First-principles data

Compound & Symmetry & Case & Method & Remark & Result \\
\hline
InAl4AsSb4 & R3m & - & r²SCANh & - & mean atomic volume 29.0 Å3/atom \\
ordered Hf0.5Ti0.5Nb4 & Cmmm & biaxial ε∥ = +3%, (010) plane & HSE03 & - & DOS within ~0.2 eV of EF 1.218 states/eV per atom; mean in-plane normal stress in the tension-positive convention 3.845 GPa \\
MgPb3SnS5 & R3m & ε_[0001] = -3.6%, uniaxial & r²SCAN & - & calculated E_gap 0.47 eV \\
ScYN2 & Pmm2 & - & PET-OMat-S (machine-learned potential) & - & formation energy -1.82 eV/atom \\
Hf5Cd & P4/mmm & - & HSE06 & - & min. optical phonon freq. at Γ (imag. as negative) 59.29 cm⁻¹ \\
Sc2InN & P6_3/mmc & constrained to the Y2InN lattice & LDA & - & DOS within ~0.2 eV of EF 0.721 states/eV per atom \\
AuNCO & Cmcm & - & r²SCAN+D3(BJ) & - & mean atomic volume 15.3 Å3/atom \\
Pd2Cl5F3 & Cm & - & GGA-PBEsol & without LO-TO splitting & highest phonon wavenumber at q = 0 (without LO–TO splitting) 607 cm⁻¹ \\
CaAu2Sn2 & P2_1/m & - & PET-OMat-S (machine-learned potential) & - & formation energy -0.50 eV/atom \\
Hf6N2O & P-31m & at 2.5 gigapascals & TM & - & DOS within ~0.2 eV of EF 0.665 states/eV per atom \\
ZrRuFePb & F-43m & - & HSE06 & without LO-TO splitting & highest phonon wavenumber at q = 0 (without LO–TO splitting) 227 cm⁻¹ \\
Mg3Zn3HfO8 & C2/m & - & HSE06 & doubtful & reciprocal of the direction-averaged inverse hole effective mass 0.848 m_0 \\